Computed values

tungsten molybdenum silicide (W₂MoSi₆) (C2/m) was studied in PET-MAD-S 1.6 (machine-learned potential), where its K0 equals 200 GPa.
A (010) slab of Al₃GaPAs₃ (Cm) (film thickness 6.0 Å) was studied in WC, where its ionization potential (IP) equals 5.37 eV.
Within MACE-MPA-0 (machine-learned potential), sodium lithium niobium oxide (NaLiNb₂O₆) (R3m) is found to have a ΔEf of -2.56 eV per atom.
Within DFT-PBEsol, a (110) slab of pyrite-type zinc diselenide (film thickness 4.4 Å) is found to have an ionization potential (IP) of 5.28 eV.
Within PET-MAD-S 1.6 (machine-learned potential), Nb₂GeSe (Imm2) is found to have a minimum optical phonon frequency ω_min at the Γ point (imaginary modes negative) of 142.2 cm-1.
Within GLLB-SC, argutite (germania) (-0.5% biaxial strain in the (001) plane) is found to have a calculated largest eigenvalue gap in the neighborhood of the Fermi level of 3.500 eV and a calculated E_gap (HOMO-LUMO) of 3.500 eV. Experiment gives unstrained GeO2 (rutile, P42/mnm) a band gap of 4.68 eV.
Within DFT-r2SCAN, Sn substituting for Si in B20 iron monosilicide (substitution level 1/16) (remark: doubtful: the moment doesn't fit the electron count, so bands are partly filled on this k-mesh) is found to have a net spin magnetization integrated over the cell of 17.55 μB and a largest single-site spin moment (m_max) of 1.811 μB.
A (100) slab of barium magnesium silicide (BaMgSi) (P4/nmm) (film thickness 9.2 Å) was studied in DFT-PBEsol, where its workfunction equals 2.55 eV.
Within DFT-PBEsol, a neutral O vacancy (next to 1 Ti and 1 Zr) in Pb2ZrTiO6 (Amm2) (30-atom cell) is found to have a calculated largest eigenvalue gap in the neighborhood of the Fermi level of 1.185 eV and a calculated E_gap (HOMO-LUMO) of 0.891 eV.
Hf3Ta2C5 (Immm) was studied in DFT-r2SCAN (remark: doubtful: it includes the strain energy of another functional's geometry), where its ΔEf equals -1.03 eV per atom.
A (110) slab of cassiterite (stannic oxide) (film thickness 13.5 Å) was studied in rigid-ion Morse (force field), where its surface energy γ equals 1.90 J m-2.
Within rev-vdW-DF2, Pt₂SSe₃ (Pm) is found to have an average spacing between adjacent layers of 4.968 Å.
Within PET-OMAD-S (machine-learned potential), a (112̄0) slab of zirconium molybdenum nitride (ZrMoN₂) (P6̄m2) (film thickness 8.8 Å) is found to have a surface energy γ of 2.31 J m-2.
A neutral Zr vacancy (4-fold site) in Zr₃GeO₈ (I4̄2m) (24-atom supercell) was studied in SCAN, where its net spin magnetization integrated over the cell equals 4 μB and its largest single-site spin moment (m_max) equals 0.666 μB.
A (112̄0) slab of tantalum niobium carbide (TaNbC₂) (P6̄m2) (film thickness 5.6 Å) was studied in DFT-PBE, where its workfunction equals 3.84 eV.
A two-dimensional crystal of lead tetrafluoride (I4/mmm) (2-layer) was studied in HSE06@PBE, where its ionization potential (IP) equals 12.13 eV.
Sr₂Pd₄As₂BiP (P4mm) was studied in DFT-PBEsol, where its average DOS within approximately ±0.4 eV of the Fermi level equals 0.453 states/eV per atom.
Mo substituting for Nb in TaNbO5 (P1) (1 in 4) was studied in HSE06@PBE, where its calculated largest eigenvalue gap in the neighborhood of the Fermi level equals 1.981 eV, its calculated E_gap (HOMO-LUMO) equals 1.728 eV and its largest single-site spin moment (m_max) equals 0.758 μB.
Within DFT-r2SCAN, Cd substituting for B (site 1 of 4) in GaB₂As₃ (P3m1) (substitution level 1/16) is found to have a cell length a of 3.612 Å, a length of lattice vector c of 18.08 Å, an average of the 4 shortest interatomic distances from the doping site of 2.474 Å and an atomic volume change ΔΩ/Ω0 of 2.814 %.
A (101̄0) slab of 2H-CuGaO₂ (P6₃/mmc) (film thickness 10.5 Å) was studied in DFT-PBE, where its surface energy γ equals 0.64 J m-2.
Within DFT-PBE, a (100) slab of titanium tantalum nitride (TiTaN) (Cmmm) (film thickness 7.0 Å) is found to have a surface energy γ of 2.26 J m-2.
Within r2SCAN+D4, a two-dimensional crystal of Al₂SeS (P6₃mc) (3-layer) is found to have a calculated lowest direct band-gap energy E_dir of 2.830 eV.
Within DFT (LDA), Ca3CO (Pm-3m) is found to have a K0 of 79 GPa.
Within TPSS, the (001) surface of rutile TiO2 (P42/mnm) (7.4 Å film) is found to have a calculated band gap Eg of 1.61 eV. Experiment gives bulk TiO2 (rutile, P42/mnm) a band gap of 3.05 eV (approximate).